DFT results

DFT-PBE gives Al1 As2 Ca1 Cu1 (Pmmm, no. 47) a density of 3.577 g/cm^3, a mean nearest-neighbour (NN) spacing of 2.649 Å, an a of 3.746 Å, a lattice parameter b of 4.928 Å, a lattice constant c of 7.054 Å and an average of the 4 shortest interatomic distances from the Cu site of 2.546 Å.